Simulation summary

At the SevenNet-l3i5 (machine-learned potential) level, tetragonal ordered Sn$_{0.5}$Ge$_{0.5}$O (#99) (remark: doubtful: it includes the strain energy of another functional's geometry) shows an energy of mixing from SnO and GeO in the P4/nmm structure of 16.84 meV/atom.